- RaTi(BO3)2 [R-3m]: r2SCAN meta-GGA average volume per atom 12 Å^3/atom
- In2Ta3S6 (indium tantalum sulfide) [R32]: r2SCAN meta-GGA average volume per atom 22 Å^3/atom
- Ba3PtAu2 intermetallic [Cmmm]: r2SCAN meta-GGA average volume per atom 30 Å^3/atom
- SrRhSn2 intermetallic [Cmcm]: r2SCAN meta-GGA average volume per atom 24 Å^3/atom
- MgHf2Au6 [C2/m]: r2SCAN meta-GGA average volume per atom 18 Å^3/atom
- YMgGa3 intermetallic [Cmcm]: r2SCAN meta-GGA average volume per atom 21 Å^3/atom
- Y2H2BrCl3 [P3m1]: r2SCAN+rVV10 average volume per atom 20 Å^3/atom
- Ag3NbCl2F6 [C2/m]: r2SCAN meta-GGA average volume per atom 18 Å^3/atom
- Zr4CSe5 [C2/m]: r2SCAN meta-GGA average volume per atom 22 Å^3/atom
- Pd3Cu13 intermetallic [Amm2]: r2SCAN meta-GGA average volume per atom 12 Å^3/atom
- Sr3Cu4Ga2 intermetallic [C2/m]: r2SCAN meta-GGA average volume per atom 22 Å^3/atom
- C32H32ClN4O4Ru2 [I-4]: r2SCAN+rVV10 average volume per atom 10 Å^3/atom
- LiInUCl6 (lithium indium uranium chloride) [P-31c]: r2SCAN+U average volume per atom 31 Å^3/atom
- WP3O9 [Cc]: r2SCAN+U average volume per atom 13 Å^3/atom
- Y8CSe4S3 [R-3m]: r2SCAN meta-GGA average volume per atom 22 Å^3/atom
- Li3Ca2RuO6 (lithium calcium ruthenium oxide) [C2/m]: r2SCAN meta-GGA average volume per atom 11 Å^3/atom